Computed values

crystal & case & functional & remark & result \\
\hline
amorphous oxide of Ga and Zn in the atomic ratio 5:1 & Ga atom (bonded to 4 O at 1.81 to 1.86 Å) (the 2nd highest in coupling of 3 such), melt-quench model no. 8, without defects & LAK on r2SCAN geometries & such values missed their lab check; a learned potential made the glass & quadrupole coupling C_Q of ⁷¹Ga 10.0 MHz \\
amorphous oxide of Ga and Zn in the atomic ratio 1:1 & Ga atom (bonded to 4 O at 1.80 to 1.90 Å), melt-quench model no. 5, without defects & LAK on r2SCAN geometries & such values missed their lab check; a learned potential made the glass & quadrupole coupling C_Q of ⁷¹Ga 15.9 MHz \\
a-InGaZnO (In:Ga:Zn = 3:2:1) & Ga atom (bonded to 4 O; 3.97 Å from the defect) at interstitial H (charge -1; as a hydroxyl; nearest metals Ga at 2.4 Å, In at 2.8 Å, In at 3.0 Å, In at 3.2 Å and Ga at 3.2 Å) & r2SCAN meta-GGA & such values missed their lab check; a learned potential made the glass; it may ionize in a larger cell; metals trap two of the electrons, and in HSE06 such forms are almost never as stable as charge +1; includes a lasting rearrangement of the glass & quadrupole coupling C_Q of ⁷¹Ga 16.0 MHz; field-gradient asymmetry η 0.79 \\
amorphous Ga-Zn oxide (Ga:Zn = 2:1) & Ga atom (bonded to 4 O; 3.63 Å from the defect) at an O vacancy (charge +2; the missing O was bonded to 2 Ga and 2 Zn; nearest metals Ga at 2.1 Å, Ga at 2.3 Å, Zn at 2.4 Å, Zn at 2.7 Å and Ga at 3.6 Å) & HSE06 on r2SCAN geometries & such values missed their lab check; a learned potential made the glass & quadrupole coupling C_Q of ⁷¹Ga 21.8 MHz \\
Ga2O3 in the amorphous phase & Ga atom (bonded to 5 O; 2.46 Å from the defect) at interstitial H (charge +1; as a hydroxyl; nearest metals Ga at 2.5 Å, Ga at 2.5 Å, Ga at 2.7 Å, Ga at 2.9 Å and Ga at 3.1 Å) & LAK on r2SCAN geometries & such values missed their lab check; a learned potential made the glass & quadrupole coupling C_Q of ⁷¹Ga 7.1 MHz \\
a-InGaZnO (In:Ga:Zn = 1:3:2) & Ga atom (bonded to 5 O; 3.86 Å from the defect) at an O vacancy (charge 0; the missing O was bonded to 1 In and 2 Ga; nearest metals Ga at 1.6 Å, Ga at 1.8 Å, In at 2.5 Å, Ga at 3.0 Å and Zn at 3.2 Å) & LAK on r2SCAN geometries & such values missed their lab check; a learned potential made the glass & quadrupole coupling C_Q of ⁷¹Ga 23.1 MHz \\
amorphous oxide of Ga and Zn in the atomic ratio 1:2 & Ga atom (bonded to 4 O; 2.85 Å from the defect) at interstitial H (charge +1; as a hydroxyl; nearest metals Ga at 2.4 Å, Zn at 2.5 Å, Zn at 2.6 Å, Zn at 2.8 Å and Ga at 2.9 Å) & LAK on r2SCAN geometries & such values missed their lab check; a learned potential made the glass; includes a lasting rearrangement of the glass & quadrupole coupling C_Q of ⁷¹Ga 9.8 MHz \\
a-InGaZnO (In:Ga:Zn = 1:1:4) & Ga atom (bonded to 4 O; 3.94 Å from the defect) at an O vacancy with one H 3.0 Å away (charge -1; as H on metal; the missing O was bonded to 1 In and 2 Zn; the metals nearest to the vacant site are In at 1.5 Å, Zn at 1.7 Å, Zn at 2.6 Å, Ga at 3.1 Å and Zn at 3.1 Å) & r2SCAN meta-GGA & such values missed their lab check; a learned potential made the glass; metals trap two of the electrons, and in HSE06 such forms are almost never as stable as charge +1 & quadrupole coupling C_Q of ⁷¹Ga -13.9 MHz; field-gradient asymmetry η 0.62 \\